nitrogen on oxygen's site with extra hydrogen near the interface of amorphous SiO2 on amorphous InGaZnO4, model 2, 1.8 Å into the amorphous SiO2 from interface 1; HSE (remark: one site in one model; the passivant doesn't stay bonded at the defect; not checked against measurements); E_B, positive when bound, relative to interstitial H 5.0 Å deep in amorphous SiO2, E_F = E_VBM of amorphous InGaZnO4: 0.39 eV